gas-phase reaction Ru(C2H5)Cp(CO)2 + Si(OH)(OSiH3)3 → Ru(OSi(OSiH3)3)Cp(CO)2 + C2H6, second reactant: a molecular model of a lone silanol; surface modeled: silica by ωB97X-D3(BJ) -> interatomic distance R(Ru-O) of the newly created bond in the first product 2.06 angstrom, Mayer bond order of the first product's new ruthenium–oxygen bond 0.58, Ru Hirshfeld charge (first product) 0.40 e, H-C distance (new bond, second product) 1.10 angstrom, Mayer bond index for the H-C bond formed in the second product 0.98